DFT results

hexagonal Hf3ZrN4 (P-6m2, No. 187), S substituting for N (S_N) (next to 6 Hf), site fraction 1/16
functional: SCAN
density of states within about 0.4 eV of the Fermi level: 0.251 states/eV per atom

spinel GeCu2O4, Zn substituting for Cu (Zn_Cu), site fraction 1/8
functional: r2SCAN
remark: not the ground state
largest spin moment on one atom: 0.698 μB

tetragonal magnesium orthotitanate (P4122, No. 91), Sc substituting for Ti (Sc_Ti), site fraction 1/4
functional: HLE16
net spin moment of the cell: 1.001 μB
largest spin moment on one atom: 0.249 μB

monoclinic bismuth diselenide (C2/m, No. 12), 2D sheet, layer count 1
functional: r2SCAN+D3(BJ)
ionization energy: 5.61 eV

LaRhSiN (P4/nmm)
functional: HSE06
density of states within about 0.4 eV of the Fermi level: 0.267 states/eV per atom

In2Al4N3P3 (P1), neutral In-on-Al antisite (site 1 of 4), 24-atom cell
functional: r2SCAN
density of states within about 0.4 eV of the Fermi level: 0.089 states/eV per atom

monoclinic Ba2N2F (C2/c, No. 15)
functional: PET-MAD-S 1.6 (machine-learned potential)
volume: 21.4 Å³/atom

orthorhombic InAlN2 (Pmm2, No. 25), Sc substituting for In (Sc_In) (site 1 of 2), site fraction 1/12
functional: AM05
computed widest gap near the Fermi level: 1.092 eV
computed gap between filled and empty levels: 1.092 eV
experiment: Al0.5In0.5N (alloy, wurtzite, P63mc): optical gap = 2.56 eV (film, sputtered on sapphire, degenerate n-type 10^20-10^21 cm-3, Burstein-Moss shifted)

La2BiTe (R-3m), (11-20) surface, 4.6 Å film
functional: optB88-vdW
density of states within about 0.2 eV of the Fermi level: 0.791 states/eV per atom

orthorhombic Li2BaP2 (Fmmm, No. 69)
functional: r2SCAN-L
computed band gap: 0.50 eV

(110) tetragonal MgZr2Pt surface (P4mm, No. 99), 4.7-Å-thick slab
functional: mBEEF
density of states within about 0.2 eV of the Fermi level: 1.049 states/eV per atom

orthorhombic HfTa2C2 (Immm, No. 71), neutral Ta-on-Hf antisite defect (Ta_Hf), 35-atom cell, chemical potentials of the pure elements
functional: LDA
remark: doubtful: it includes the strain energy of another functional's geometry
formation energy: 0.90 eV

Nb3Ga2C (P4132), W substituting for Nb, 1 in 12
functional: SCAN+rVV10
remark: doubtful: it includes the strain energy of another functional's geometry
substitution energy: 1.32 eV

trigonal SrNiTeO6 (P312, No. 149), neutral interstitial Ar atom (Ar_i), 27-atom cell, chemical potentials of the pure elements
functional: PBEsol
formation energy: 3.68 eV

monoclinic Pd5Ag2Bi (C2/m, No. 12), neutral Ag-on-Pd antisite defect (Ag_Pd) (next to 4 Ag, 2 Bi and 6 Pd), 32-atom cell, chemical potentials of the pure elements
functional: LDA
remark: doubtful: it includes the strain energy of another functional's geometry
formation energy: 0.21 eV

In4GaAl3Sb8 (R3m)
functional: r2SCAN
lattice constant a: 8.995 Å
lattice constant c: 22.04 Å

trigonal Pd2Au7 (P-31m, No. 162)
functional: r2SCAN
lattice constant a: 5.011 Å
lattice constant c: 7.017 Å
density: 17.32 g/cm³
mean distance to the nearest neighbour: 2.848 Å
mean distance from Pd to its 12 nearest neighbours: 2.870 Å

MgPtPdGe (F-43m), (110) surface, 4.4 Å film
functional: HSE06
density of states within about 0.2 eV of the Fermi level: 0.382 states/eV per atom

orthorhombic Pd4Cu5 (Immm, No. 71), neutral Pd vacancy (V_Pd), simulation box of 27 atoms
functional: HSE06
density of states within about 0.4 eV of the Fermi level: 0.268 states/eV per atom

(10-10) hexagonal NbCoP surface (P-62m, No. 189), 5.2-Å-thick slab
functional: HISS
computed band gap: 0.00 eV

LaIrO4 (P21/c), (001) surface, 3.7 Å film
functional: HSE06
computed band gap: 2.10 eV

WMoVSe6, neutral Se vacancy (Vac_Se) (next to 1 V and 2 W) in a sheet, 27-atom cell, chemical potentials of the pure elements
functional: r2SCAN
formation energy: 2.93 eV

(100) tetragonal Zn5S2Te3 surface (I-4m2, No. 119), 4.1-Å-thick slab
functional: r2SCAN
surface energy: 0.29 J/m2

Ti3VO6 (R3)
functional: OFR2
net magnetic moment: 0.10 μB/atom

orthorhombic Mo2CoRh5 (Amm2, No. 38)
functional: PBEsol
formation energy: -0.22 eV/atom

monoclinic Sr2SO5 (C2, No. 5)
functional: MS1
remark: doubtful: the cell and its end members may not have kept one structure
energy of mixing from SrS3 and SrO3 in the Aea2 structure: -256.8 meV/atom

monoclinic Zn8AgSe9 (Cm, No. 8), pair in the middle configuration
functional: r2SCAN
shortest distance between the two Ag atoms: 5.666 Å

cubic TiWMn4 (F-43m, No. 216), Zr substituting for Ti (Zr_Ti), site fraction 1/4
functional: BLYP
remark: doubtful: it includes the strain energy of another functional's geometry
substitution energy: 0.46 eV

(001) tetragonal Au2Cu surface (I4/mmm, No. 139), 17.2-Å-thick slab
functional: HSE06
remark: doubtful: it includes the strain energy of another functional's geometry
surface energy: 0.75 J/m2

BaCuBSe3 (C2/m), (001) surface, 7.1 Å film
functional: SCAN+rVV10
remark: doubtful: it includes the strain energy of another functional's geometry
surface energy: 0.25 J/m2

TaPtS2Se2 (Cm), sheet, 3 layers
functional: LDA
density of states within about 0.2 eV of the Fermi level: 0.581 states/eV per atom

rhombohedral Ta3Mo4 (R-3m, No. 166)
functional: PET-OMat-S (machine-learned potential)
formation energy: -0.18 eV/atom